DFT results

crystal & space group & system & functional & remark & formation energy [eV] \\
\hline
W2MoGe2Si4 & Cm & neutral Si vacancy (next to 2 Ge, 3 Si and 5 W), 27-atom cell, from the pure elements & PBE & doubtful: it includes the strain energy of another functional's geometry & 2.36 \\
rock-salt CaSe & - & neutral interstitial Se (Se_i), supercell size: 32 atoms, chemical potential limit: Se-rich & PBEsol & - & 2.50 \\
BiSb3SeTe5 & Cm, #8 & neutral Te-site vacancy (VTe) (site 3 of 5), 30-atom host supercell, chemical potentials taken from the elemental phases & PBE+D3(BJ) & - & 1.57 \\
NbC & I4/mmm & neutral C vacancy, under +1.6% of biaxial strain in the (001) plane, 32-atom cell, C-rich & PBE & doubtful: it includes the strain energy of another functional's geometry & 0.24 \\
ordered Cd0.5Zn0.5S & P3m1, #156 & neutral Li interstitial (Li_i), 36-atom host supercell, chemical potentials taken from the elemental phases & PBEsol & doubtful & 0.15 \\
cotunnite-type CaH2 & Pnma, #62 & neutral F interstitial (F_i), supercell size: 24 atoms, chemical potential limit: Ca-rich & SevenNet-0 (machine-learned potential) & - & -3.78 \\
WMo2Si6 & C222 & neutral Mo vacancy, 36-atom cell, from the pure elements & rSCAN & doubtful: it includes the strain energy of another functional's geometry & 3.06 \\
WMoSi4 & Cmme & neutral Si vacancy (next to 1 Mo, 5 Si and 4 W), 36-atom cell, from the pure elements & r2SCAN & doubtful: it includes the strain energy of another functional's geometry & 2.97 \\
W2MoSi6 & C222 & neutral Si-on-W antisite, 36-atom cell, from the pure elements & PET-MAD-S 1.6 (machine-learned potential) & - & 4.38 \\
ordered Si0.5Sn0.5 & P1, #1 & neutral H interstitial (H_i), supercell size: 32 atoms, chemical potential limit: Si-rich & LDA & - & 0.71 \\
NiFe & R-3m & neutral Ni-on-Fe antisite, 32-atom cell, Ni-rich & PBEsol & - & -0.22 \\
In6SSe5 & Cm, #8 & neutral Se-site vacancy (VSe) (site 3 of 5), 36-atom host supercell, chemical potentials taken from the elemental phases & PBE+D3(BJ) & - & 2.20 \\